{"formula": "Cs6Ag3Ta2SbTe12", "sg": "Fddd", "xc": "r2SCAN+rVV10", "shear modulus G [GPa]": 6, "Young's modulus [GPa]": 15}
{"formula": "trigonal Ru₂CaO₆", "sg": "No. 162", "xc": "HSE06", "calculated minimum direct band gap [eV]": 2.52}
{"formula": "Sc2ZnTe", "sg": "Cmcm", "xc": "r2SCAN", "remark": "the magnetic order is undecided", "largest site-resolved magnetic moment [μB]": 0.13, "μ_0M_s [T]": 0.06, "abs(P(EF)) [%]": 19, "energy by which FM order is favored over the best competing order [meV per magnetic atom]": 2}
{"formula": "orthorhombic IrNaSi₂", "sg": "No. 63", "xc": "r2SCAN", "mean atomic volume [A^3/atom]": 18}
{"formula": "Co2V2O7", "sg": "P-1", "xc": "HSE06", "calculated minimum direct band gap [eV]": 2.76}
{"formula": "(100)-oriented orthorhombic Ru₂LaSrO₆ surface", "sg": "No. 31", "xc": "r2SCAN", "specific surface energy [J m-2]": 1.4}
{"formula": "orthorhombic AlNdSrBaSe₅", "sg": "No. 69", "xc": "r2SCAN", "remark": "4f levels left out", "calculated bandgap [eV]": 1.4}
{"formula": "orthorhombic Co₂MnB", "sg": "No. 62", "xc": "r2SCAN", "energy above the convex hull of competing phases [meV per atom]": 16, "Fermi-level density of states [per eV per atom]": 0.41}
{"formula": "Be2ZnP6", "sg": "P-1", "xc": "r2SCAN", "crystallographic density Dx [g/cc]": 2.90, "energy above the convex hull of competing phases [meV per atom]": 4, "cohesive energy of the solid [eV/atom]": 3.65}
{"formula": "rhombohedral TcIn₂₃Sc₇MgS₄₈", "sg": "No. 146", "xc": "HSE06", "calculated bandgap [eV]": 2.0}
{"formula": "monoclinic Al₂GaSe₃", "sg": "No. 15", "xc": "G0W0@r2SCAN (with r2SCAN's spin-orbit coupling added)", "calculated direct bandgap Eg,dir (G0W0 with SOC) [eV]": 2.61, "calculated G0W0+SOC direct–fundamental gap difference [eV]": 0.12}
{"formula": "tetragonal Hf₅Sb₃", "sg": "No. 140", "xc": "r2SCAN", "magnetic moment [μ_B/atom]": 0.0}